{"formula": "elementary step Ir(CH2CHCH2)3* → Ir(CH2CHCH2)2(CH2CCH2)* + H* on CO-covered Ir(111) with 5.6 preadsorbed CO per nm²", "case": "simulation cell of 1.61 nm² in the surface plane", "xc": "rev-vdW-DF2", "remark": "the barrier may be too low, as DFT didn't follow the whole path", "C-H separation at the saddle point for the dissociating bond [Å]": 1.63, "magnitude of the TS imaginary frequency with the slab atoms held fixed [cm⁻¹]": 461, "net charge on the adsorbate at the saddle point (Bader partitioning) [e]": 0.28, "ΔZPE‡ (forward) [eV]": -0.19}
{"formula": "(CH3)3CNH2* → CH3C(CH2)(CH3)NH2* + H* on Mo(110) precovered with 10.7 O/nm²", "case": "simulation cell of 1.12 nm² in the surface plane", "xc": "rev-vdW-DF2", "remark": "the layer has a lower arrangement that the search missed; the layer rearranges into a higher form than its reference, and a lower one may exist", "C-H separation at the saddle point for the dissociating bond [Å]": 1.61, "magnitude of the TS imaginary frequency with the slab atoms held fixed [cm⁻¹]": 878, "net charge on the adsorbate at the saddle point (Bader partitioning) [e]": -0.22, "ΔZPE‡ (forward) [eV]": -0.17}